Computed values

With r2SCAN, we obtain for PbFCl-type SrBrF a ΔEf of -3.39 eV atom⁻¹.